Relaxed structures from a DFT study of interstitial H near the interface of orthorhombic Hf0.5Zr0.5O2(100) on amorphous Al2O3

They can include metastable forms and reference structures, such as a clean host or a free molecule. Learned potentials proposed many of the starting structures, and made any amorphous part.

A periodic cell (Al108HHf50O362Zr50, net moment 1 μB), relaxed in HSE06:
571
Lattice="11.3553 11.343 0 -11.2586 11.343 0 0 0 24.4208" pbc="T T T"
O -7.691 8.175 0.118
O 3.615 8.172 0.12
O -3.771 8.672 0.104
O 7.544 8.664 0.102
O -6.827 10.779 0.094
O 4.481 10.775 0.093
O -5.05 12.938 0.102
O 6.246 12.944 0.095
O -4.158 15.314 0.057
O 7.159 15.307 0.05
O 1.375 3.39 0.168
O -2.679 6.103 0.17
O 1.432 14.735 0.168
O 4.75 15.838 0.233
O -2.623 17.448 0.173
O -6.568 15.821 0.276
O -1.233 10.071 0.391
O 10.076 10.07 0.393
O -0.173 6.456 0.517
O -9.501 10.99 0.523
O 1.806 10.99 0.518
O -2.292 13.528 0.482
O 9.027 13.527 0.497
O -0.12 17.8 0.516
Zr -4.897 11.108 0.945
Zr 6.408 11.117 0.947
Zr -2.439 4.246 1.148
Zr 4.147 6.378 1.056
Zr -9.348 12.983 1.135
Zr 1.959 12.981 1.133
Zr -2.394 15.592 1.145
Zr 4.193 17.728 1.056
Zr -0.205 8.31 1.228
Zr -0.156 19.653 1.229
Hf 1.076 5.064 1.42
Hf 1.125 16.406 1.418
Hf -3.751 7.211 1.504
Hf -8.062 9.733 1.462
Hf 3.245 9.732 1.462
Hf -5.717 14.378 1.475
Hf 5.586 14.389 1.466
Hf -3.697 18.554 1.507
Hf -1.393 11.961 1.55
Hf 9.917 11.959 1.553
O -7.483 13.164 1.812
O 3.825 13.173 1.805
O -3.154 10.96 1.961
O 8.152 10.961 1.962
O -0.661 4.053 2.081
O 1.534 8.613 2.075
O -0.614 15.393 2.075
O 1.584 19.954 2.075
O -5.379 6.188 2.237
O 5.929 6.198 2.237
O -1.857 7.927 2.419
O -1.808 19.268 2.421
O 0.416 1.146 2.491
O 2.796 5.649 2.524
O -6.223 10.219 2.464
O 5.084 10.222 2.463
O 0.462 12.49 2.487
O 2.844 16.991 2.522
O -3.95 14.759 2.568
O 7.353 14.761 2.562
O -7.453 8.006 2.737
O 3.853 8.009 2.738
O -5.205 12.562 2.716
O 6.1 12.568 2.708
O 1.625 3.406 2.789
O -2.941 5.672 2.797
O 1.671 14.75 2.79
O -2.892 17.014 2.798
O -0.757 10.3 2.875
O -0.707 21.64 2.877
O 0.381 6.42 3.095
O -4.207 8.552 3.098
O 7.101 8.555 3.099
O -8.659 10.948 3.12
O 2.647 10.956 3.114
O 0.43 17.761 3.095
O -1.863 13.123 3.207
O 9.446 13.123 3.211
O -6.374 15.3 3.224
O 4.929 15.302 3.215
Zr -2.514 9.657 3.707
Zr 8.793 9.658 3.708
Zr -6.914 11.979 3.727
Zr 4.394 11.98 3.725
Zr -0.159 2.894 3.78
Zr 2.112 7.432 3.787
Zr -0.113 14.237 3.777
Zr 2.16 18.775 3.788
Zr -4.715 5.133 3.862
Zr -4.667 16.476 3.862
Hf 3.075 4.089 4.116
Hf -1.421 6.371 4.075
Hf -5.977 8.652 4.087
Hf 5.33 8.652 4.086
Hf -10.503 10.898 4.103
Hf 0.803 10.899 4.101
Hf -3.697 13.19 4.08
Hf 7.609 13.19 4.077
Hf 3.122 15.432 4.115
Hf -1.372 17.714 4.077
O -3.567 11.122 4.634
O 7.738 11.123 4.633
O -8.064 13.371 4.634
O 3.244 13.372 4.631
O -1.284 4.344 4.67
O -5.848 6.621 4.707
O 5.459 6.621 4.708
O 0.961 8.867 4.655
O -1.236 15.687 4.669
O 1.008 20.208 4.655
O 0.158 1.287 5.126
O 2.421 5.832 5.124
O -2.082 8.106 5.086
O -6.607 10.393 5.117
O 4.699 10.394 5.115
O 0.206 12.63 5.123
O 2.469 17.174 5.123
O -2.034 19.449 5.088
O -4.314 14.884 5.186
O 6.993 14.882 5.183
O 1.324 3.55 5.413
O -3.202 5.833 5.381
O -7.741 8.126 5.385
O 3.567 8.126 5.386
O -0.916 10.372 5.449
O -5.441 12.642 5.381
O 5.865 12.642 5.378
O 1.372 14.893 5.413
O -3.153 17.176 5.382
O -0.868 21.715 5.45
O -0.168 6.581 5.808
O -4.668 8.867 5.797
O 6.639 8.867 5.797
O -9.203 11.098 5.831
O 2.105 11.099 5.829
O -2.403 13.381 5.825
O 8.902 13.381 5.825
O -6.905 15.649 5.844
O 4.405 15.649 5.84
O -0.12 17.923 5.809
Zr -2.554 4.087 6.413
Zr 4.233 6.367 6.409
Zr -0.292 8.633 6.405
Zr -4.791 10.902 6.392
Zr 6.516 10.903 6.391
Zr -9.301 13.132 6.407
Zr 2.006 13.132 6.405
Zr -2.506 15.431 6.413
Zr 4.282 17.71 6.408
Zr -0.244 19.976 6.406
Hf 0.968 5.148 6.726
Hf -3.538 7.425 6.713
Hf -8.043 9.7 6.744
Hf 3.263 9.701 6.743
Hf -1.275 11.962 6.726
Hf 10.032 11.963 6.727
Hf -5.76 14.221 6.748
Hf 5.547 14.221 6.746
Hf 1.016 16.491 6.726
Hf -3.49 18.768 6.713
O -0.723 3.998 7.309
O -5.224 6.274 7.259
O 6.083 6.274 7.26
O 1.538 8.603 7.306
O -2.989 10.837 7.319
O 8.317 10.837 7.319
O -7.473 13.072 7.309
O 3.834 13.073 7.308
O -0.674 15.341 7.309
O 1.586 19.945 7.306
O 0.461 1.119 7.731
O 2.736 5.675 7.709
O 0.509 12.462 7.729
O 2.784 17.017 7.707
O -1.777 7.959 7.761
O -6.252 10.211 7.795
O 5.054 10.212 7.793
O -3.991 14.762 7.759
O 7.315 14.762 7.756
O -1.729 19.302 7.762
O -2.853 5.679 7.989
O -7.405 7.962 8.006
O 3.902 7.963 8.007
O -0.659 10.209 8.041
O -5.113 12.502 8.044
O 6.194 12.502 8.043
O -2.805 17.022 7.989
O -0.611 21.552 8.041
O 1.615 3.398 8.059
O 1.663 14.74 8.059
O 0.39 6.306 8.45
O -4.13 8.528 8.45
O 7.177 8.528 8.451
O -8.608 10.821 8.499
O 2.699 10.822 8.498
O -1.844 13.123 8.482
O 9.462 13.123 8.482
O -6.348 15.335 8.491
O 4.958 15.335 8.489
O 0.438 17.648 8.45
Zr -4.672 5.162 9.012
Zr 2.13 7.386 9.011
Zr 4.445 11.927 9.049
Zr -4.623 16.505 9.014
Zr 2.179 18.729 9.01
Zr -0.19 2.867 9.051
Zr -2.454 9.715 9.084
Zr 8.853 9.715 9.084
Zr -6.862 11.927 9.05
Zr -0.142 14.21 9.05
Hf -10.472 10.816 9.3
Hf 0.835 10.816 9.299
Hf 3.11 4.005 9.37
Hf -1.414 6.394 9.353
Hf -5.912 8.577 9.406
Hf 5.395 8.577 9.407
Hf -3.642 13.196 9.42
Hf 7.665 13.195 9.419
Hf 3.158 15.348 9.369
Hf -1.365 17.737 9.354
O -5.916 6.54 9.832
O 5.391 6.54 9.833
O 0.953 8.815 9.928
O -8.045 13.315 9.95
O 3.263 13.315 9.949
O 1.001 20.157 9.928
O -1.218 4.373 10.001
O -3.575 11.176 9.982
O 7.731 11.175 9.982
O -1.17 15.715 10.002
O 2.464 5.736 10.241
O 2.513 17.079 10.24
O 0.212 1.196 10.298
O 0.261 12.539 10.297
O -4.215 14.938 10.342
O 7.093 14.938 10.339
O -1.994 8.12 10.416
O -1.946 19.463 10.417
O -3.228 5.889 10.546
O -6.55 10.336 10.51
O 4.756 10.336 10.509
O -3.179 17.232 10.547
O -0.985 10.436 10.636
O 10.322 10.436 10.637
O 1.321 3.483 10.724
O -7.767 8.063 10.667
O 3.54 8.063 10.668
O -5.506 12.694 10.722
O 5.801 12.694 10.722
O 1.369 14.826 10.723
O -4.51 8.903 11.005
O 6.796 8.902 11.006
O -0.172 6.619 11.177
O -9.182 10.929 11.196
O 2.125 10.929 11.195
O -2.353 13.372 11.164
O 8.953 13.372 11.163
O -6.883 15.583 11.231
O 4.424 15.583 11.231
O -0.124 17.962 11.178
Zr -9.379 12.904 11.532
Zr 1.928 12.904 11.531
Zr 4.109 6.28 11.64
Zr 4.157 17.624 11.639
Zr -2.676 4.163 11.653
Zr -0.237 8.759 11.651
Zr -4.783 10.863 11.703
Zr 6.523 10.863 11.703
Zr -2.627 15.506 11.654
Zr -0.189 20.102 11.652
Hf 0.804 5.059 11.89
Hf 0.853 16.401 11.89
Hf -3.425 7.42 11.962
Hf -3.376 18.763 11.963
Hf -7.91 9.541 12.118
Hf 3.396 9.541 12.118
Hf -1.245 11.958 12.178
Hf 10.061 11.959 12.178
Hf -5.931 14.075 12.229
Hf 5.373 14.074 12.229
O 5.909 6.848 12.341
O -5.399 6.85 12.339
O -0.851 4.132 12.656
O 2.357 5.934 12.732
O -2.862 10.687 12.714
O 8.445 10.688 12.714
O -0.803 15.475 12.658
O 2.405 17.278 12.73
O 1.511 8.541 12.792
O -7.845 13.328 12.768
O 3.461 13.325 12.77
O 1.559 19.885 12.792
O 0.388 1.649 12.928
O 0.438 12.992 12.927
O -4.155 14.725 12.963
O 7.149 14.725 12.96
O -2.99 5.71 13.097
O -1.624 8.09 13.128
O -0.182 10.358 13.114
O -2.941 17.054 13.098
O -1.575 19.434 13.129
O -0.134 21.702 13.113
O -6.096 9.792 13.184
O 5.209 9.792 13.183
O -5.154 12.254 13.215
O 6.153 12.253 13.216
O -7.487 7.709 13.434
O 3.82 7.708 13.436
O -3.912 8.257 13.832
O 7.395 8.261 13.831
O -1.878 1.981 13.905
Al -0.34 2.989 13.944
O 1.366 3.88 13.914
Al -5.675 7.81 13.89
Al 5.633 7.808 13.891
O -8.431 10.443 13.904
O 2.876 10.441 13.905
O -1.826 13.322 13.905
Al -0.289 14.331 13.946
O 1.416 15.224 13.912
Al 2.112 7.166 14.05
Al -2.629 9.511 14.082
Al 8.679 9.512 14.083
O 4.458 15.147 14.142
O -6.848 15.151 14.14
Al 2.162 18.51 14.05
Al 2.888 2.91 14.194
Al 1.205 9.917 14.198
Al 2.935 14.251 14.195
Al 1.254 21.26 14.197
Al -3.336 14.074 14.362
Al 7.966 14.074 14.361
O 0.314 6.38 14.468
O 0.363 17.723 14.47
Al -3.624 5.751 14.744
Al -1.126 7.362 14.739
Al -3.572 17.091 14.746
Al -1.076 18.707 14.742
O -5.377 6.087 14.79
O 5.934 6.087 14.794
Al -4.854 11.671 14.843
Al 6.451 11.671 14.844
Al -7.088 9.947 15.012
Al 4.218 9.945 15.012
Al 4.477 5.182 15.203
Al 4.524 16.524 15.202
O 1.587 8.428 15.292
O -3.524 10.55 15.269
O 7.785 10.553 15.27
O 1.637 19.773 15.292
O -3.217 4.147 15.41
Al 0.964 4.971 15.403
O 2.757 5.821 15.358
O -1.268 9.058 15.401
O -3.16 15.488 15.413
Al 1.016 16.315 15.404
O 2.807 17.165 15.354
O -1.218 20.404 15.402
O -6.028 8.528 15.493
O 5.28 8.527 15.492
O -4.252 13.152 15.494
O 7.051 13.153 15.495
O -0.504 3.88 15.585
O -10.526 10.977 15.64
O 0.78 10.975 15.642
O -8.913 13.447 15.555
O 2.386 13.448 15.556
O -0.451 15.219 15.588
O -2.382 6.605 15.733
O -2.335 17.952 15.734
O -6.237 11.32 15.809
O 5.069 11.317 15.81
O -8.061 9.933 16.531
O 3.245 9.928 16.532
Al -9.591 12.243 16.51
Al 1.708 12.245 16.514
Al -0.288 9.964 16.59
Al -0.236 21.309 16.591
Al -1.941 4 16.65
Al -1.886 15.336 16.656
O 4.445 4.901 16.956
Al -5.182 8.151 17
Al 6.128 8.151 16.998
Al 2.209 8.639 16.953
Al -3.092 10.306 16.964
Al 8.218 10.308 16.964
O 4.494 16.244 16.954
Al 2.261 19.983 16.953
O 1.162 5.233 17.224
Al -3.926 13.335 17.19
Al 7.379 13.335 17.191
O 1.217 16.578 17.224
O -2.225 2.335 17.262
O -3.447 8.631 17.331
O 7.862 8.633 17.331
O -2.175 13.674 17.274
O -4.656 6.464 17.428
O -1.489 10.904 17.444
O 9.821 10.909 17.446
O -4.608 17.808 17.435
Al 2.917 5.66 17.48
Al -6.962 10.999 17.497
Al 4.343 10.997 17.497
Al 2.97 17.006 17.484
O 0.478 1.386 17.749
Al -2.751 6.882 17.677
Al -2.696 18.227 17.68
O 3.083 7.379 17.778
O 0.715 9.165 17.813
O -3.949 11.643 17.76
O 7.364 11.644 17.766
O 0.522 12.725 17.757
O 3.137 18.726 17.777
O 0.768 20.513 17.814
O -5.957 9.42 17.933
O 5.348 9.414 17.933
O -8.468 11.972 17.858
O 2.837 11.972 17.856
O -4.809 14.575 17.884
O 6.499 14.574 17.89
Al -5.319 16.206 17.912
Al 5.989 16.208 17.91
O -2.323 5.08 17.988
O -2.265 16.425 17.988
Al -1.188 1.215 18.18
Al -1.145 12.547 18.2
O -0.981 7.149 18.267
O -0.924 18.496 18.261
Al 0.207 5.847 18.6
Al 0.264 17.195 18.598
O -6.199 11.648 19.004
O 5.109 11.643 19.001
Al -9.618 12.417 19.177
Al 1.692 12.419 19.179
O 3.098 5.339 19.303
Al 0.04 8.334 19.311
O 3.15 16.684 19.304
Al 0.095 19.681 19.312
O 1.206 6.993 19.492
Al 6.935 11.444 19.476
Al -4.372 11.45 19.472
O 1.262 18.341 19.492
Al -6.313 9.218 19.617
Al 4.99 9.212 19.616
O 1.657 2.829 19.75
O -3.329 6.806 19.726
O -5.396 16.287 19.679
O 5.905 16.286 19.676
O -3.265 18.158 19.712
O -1.14 2.087 19.761
O -0.467 4.717 19.771
Al 3.046 7.24 19.754
O -8.089 9.198 19.845
O 3.214 9.193 19.839
O -1.08 13.44 19.77
O 1.715 14.175 19.754
O -0.408 16.065 19.769
Al 3.101 18.585 19.766
O -6.319 7.479 19.872
O 4.986 7.473 19.881
Al -2.274 5.133 19.96
O -10.783 11.182 19.988
O 0.526 11.182 19.99
Al -2.215 16.478 19.956
O -1.477 8.901 20.145
O -2.51 11.505 20.05
O 8.78 11.494 20.078
O -1.423 20.246 20.143
Al 3.028 3.874 20.248
Al 3.087 15.221 20.249
O -3.194 3.692 20.32
Al -5.003 6.461 20.349
Al 6.323 6.468 20.331
O -6.824 14.182 20.34
O 4.485 14.177 20.333
O -3.141 15.043 20.318
Al 0.058 3.177 20.406
O -4.908 10.022 20.365
O 6.393 10.014 20.363
Al -6.82 12.425 20.447
Al 4.492 12.42 20.446
O -4.466 12.98 20.36
O 6.832 12.976 20.363
Al 0.118 14.528 20.409
O -8.499 11.881 20.511
O 2.812 11.877 20.51
Al -4.991 14.726 20.484
Al 6.311 14.725 20.475
Al -2.676 13.311 20.641
Al 8.624 13.302 20.644
Al -1.069 10.592 20.669
Al 10.236 10.594 20.671
Al -9.254 10.236 20.753
Al 2.053 10.234 20.752
O 0.823 8.935 20.978
O 0.875 20.278 20.98
Al -2.403 7.695 21.15
Al -2.349 19.044 21.15
O -1.989 5.99 21.567
O -1.926 17.339 21.559
O 3.014 7.18 21.81
O 3.085 18.512 21.813
O 2.453 4.282 21.93
O 2.546 15.634 21.94
O -3.567 8.712 22.038
O 7.75 8.731 22.038
O -6.267 11.645 21.971
O 5.046 11.639 21.971
O 0.18 2.735 22.117
O -4.89 6.261 22.086
Al -4.997 10.3 22.116
Al 6.318 10.291 22.116
O 0.248 14.095 22.121
O -4.75 17.615 22.069
H 4.5 5.66 22.308
O -5.027 14.86 22.294
O 6.262 14.875 22.287
Al 0.265 8.113 22.416
O -8.526 10.093 22.423
O 2.786 10.09 22.42
O -1.02 10.559 22.421
O 10.29 10.559 22.424
O -2.531 13.406 22.408
O 8.76 13.405 22.414
Al 0.317 19.456 22.416
O 0.461 6.356 22.453
O 0.516 17.698 22.452
O -6.013 8.893 22.566
O 5.301 8.88 22.566
Al 2.117 5.894 22.655
Al 2.174 17.244 22.652
Al -7.715 8.55 22.81
Al 3.596 8.552 22.815
Al 1.752 2.964 22.916
O -1.446 7.982 22.902
Al 1.824 14.318 22.917
O -1.395 19.324 22.902
Al -4.715 7.783 23.117
Al 6.611 7.783 23.122
Al -7.628 11.482 23.109
Al 3.683 11.481 23.107
Al -1.251 5.997 23.296
Al -1.199 17.342 23.293
Al -1.145 2.462 23.429
Al -2.467 9.576 23.412
Al 8.845 9.581 23.413
O -3.891 10.862 23.403
O 7.412 10.861 23.413
O -8.548 12.939 23.392
O 2.767 12.94 23.391
Al -3.964 13.847 23.41
Al -1.084 13.811 23.422
Al 7.315 13.848 23.389
Al -5.238 16.322 23.407
Al 6.1 16.333 23.414
O -1.275 4.22 23.782
O 0.805 8.937 23.839
Al 0.233 10.675 23.828
O -1.226 15.566 23.78
O 0.855 20.279 23.841
Al 0.286 22.017 23.83
O -0.179 1.089 24.238
O -0.131 12.436 24.237
O -5.386 6.687 24.34
O 5.917 6.674 24.323
O 2.42 5.824 24.38
O 2.474 17.169 24.379
